DFT results

PET-OMat-S (machine-learned potential) run on Mg2Sn3O5 (space group I-4m2), at a pressure of 12 GPa finished: mean atomic volume = 14.4 A^3/atom
PBE run on YSc4Al2N7 (space group I4mm), -0.8% biaxial strain in the (100) plane finished: mean atomic volume = 11.2 A^3/atom